First-principles data

formula; space group; theory; result
indium niobium oxide (InNbO4); Pnc2; r2SCAN meta-GGA; "mean Bader charge on indium atoms 2.04 e; mean Bader charge on niobium atoms 2.87 e; mean Bader charge on oxygen atoms -1.23 e"
potassium sodium copper arsenide (K4NaCuAs2); P63/mmc; r²SCAN+rVV10; "mean Bader charge on potassium atoms 0.71 e; mean Bader charge on sodium atoms 0.80 e; mean Bader charge on copper atoms -0.42 e; mean Bader charge on arsenic atoms -1.62 e"
lanthanum scandium rhodium silicide (LaScRhSi2); I-4m2; r2SCAN meta-GGA; "mean Bader charge on lanthanum atoms 1.46 e; mean Bader charge on scandium atoms 1.51 e; mean Bader charge on rhodium atoms -1.10 e; mean Bader charge on silicon atoms -0.94 e"
GdTl; P4/mmm; r2SCAN meta-GGA; "mean Bader charge on gadolinium atoms 1.20 e; mean Bader charge on thallium atoms -1.20 e"
copper hafnium germanide (Cu2HfGe); Cmcm; r2SCAN meta-GGA; "mean Bader charge on copper atoms -0.44 e; mean Bader charge on hafnium atoms 1.65 e; mean Bader charge on germanium atoms -0.78 e"
Ca2SBr2; R-3m; r²SCAN+rVV10; "mean Bader charge on calcium atoms 1.53 e; mean Bader charge on sulfur atoms -1.53 e; mean Bader charge on bromine atoms -0.77 e"
LaYS2; P4/mmm; r2SCAN meta-GGA; "mean Bader charge on lanthanum atoms 1.57 e; mean Bader charge on yttrium atoms 1.74 e; mean Bader charge on sulfur atoms -1.65 e"
Hf4TiN5; I4/m; r2SCAN meta-GGA; "mean Bader charge on hafnium atoms 2.08 e; mean Bader charge on titanium atoms 1.63 e; mean Bader charge on nitrogen atoms -1.99 e"
Ca7Pt4Sn13; P4/m; r2SCAN meta-GGA; "mean Bader charge on calcium atoms 1.39 e; mean Bader charge on platinum atoms -1.44 e; mean Bader charge on tin atoms -0.31 e"
francium protactinium chloride (FrPaCl6); R-3m; r²SCAN+rVV10; "mean Bader charge on francium atoms 0.93 e; mean Bader charge on protactinium atoms 2.66 e; mean Bader charge on chlorine atoms -0.60 e"
calcium rhodium carbide (Ca3RhC4); C2/m; r2SCAN meta-GGA; "mean Bader charge on calcium atoms 1.44 e; mean Bader charge on rhodium atoms -0.69 e; mean Bader charge on carbon atoms -0.91 e"
KV3O12Se2; P63; r2SCAN meta-GGA; "mean Bader charge on potassium atoms 0.92 e; mean Bader charge on vanadium atoms 2.32 e; mean Bader charge on selenium atoms 2.15 e; mean Bader charge on oxygen atoms -1.02 e"
cesium dysprosium zinc telluride (CsDyZnTe3); Cmcm; r²SCAN+rVV10; "mean Bader charge on cesium atoms 0.78 e; mean Bader charge on dysprosium atoms 1.79 e; mean Bader charge on zinc atoms 0.53 e; mean Bader charge on tellurium atoms -1.03 e"
Ca2Zn6In; P-3m1; r2SCAN meta-GGA; "mean Bader charge on calcium atoms 1.36 e; mean Bader charge on zinc atoms -0.35 e; mean Bader charge on indium atoms -0.62 e"
MgH2Cl2; C2/m; r²SCAN+rVV10; "mean Bader charge on magnesium atoms 1.74 e; mean Bader charge on hydrogen atoms 0.00 e; mean Bader charge on chlorine atoms -0.87 e"
Co2As2O7; P1; r²SCAN+U; "mean Bader charge on cobalt atoms 1.49 e; mean Bader charge on arsenic atoms 2.88 e; mean Bader charge on oxygen atoms -1.25 e"
Ni3Mn2NbP6O24; P1; r²SCAN+U; "mean Bader charge on nickel atoms 1.51 e; mean Bader charge on manganese atoms 1.90 e; mean Bader charge on niobium atoms 2.96 e; mean Bader charge on phosphorus atoms 3.89 e; mean Bader charge on oxygen atoms -1.44 e"
Ni2MnPtO8; P2/m; r²SCAN+U; "mean Bader charge on nickel atoms 1.54 e; mean Bader charge on manganese atoms 2.03 e; mean Bader charge on platinum atoms 1.92 e; mean Bader charge on oxygen atoms -0.88 e"
PuRb2As2O6; P-3m1; r²SCAN+U; "mean Bader charge on rubidium atoms 0.85 e; mean Bader charge on plutonium atoms 2.56 e; mean Bader charge on arsenic atoms 1.72 e; mean Bader charge on oxygen atoms -1.28 e"
La-Mg-Cu compound LaMg2Cu2; I4/mmm; r2SCAN meta-GGA; "mean Bader charge on lanthanum atoms 1.41 e; mean Bader charge on magnesium atoms 1.28 e; mean Bader charge on copper atoms -1.98 e"
Cu-Au-Al compound CuAu5Al; Cmcm; r2SCAN meta-GGA; "mean Bader charge on copper atoms 0.38 e; mean Bader charge on gold atoms -0.48 e; mean Bader charge on aluminum atoms 2.01 e"
K2NpGeTe4; P2/m; r²SCAN+rVV10; "mean Bader charge on potassium atoms 0.79 e; mean Bader charge on neptunium atoms 1.70 e; mean Bader charge on germanium atoms 0.55 e; mean Bader charge on tellurium atoms -0.96 e"
InAsS3; Cmc21; r²SCAN+rVV10; "mean Bader charge on indium atoms 1.40 e; mean Bader charge on arsenic atoms 0.90 e; mean Bader charge on sulfur atoms -0.77 e"
Y2ZrRu; Imm2; r2SCAN meta-GGA; "mean Bader charge on yttrium atoms 1.23 e; mean Bader charge on zirconium atoms 0.04 e; mean Bader charge on ruthenium atoms -2.50 e"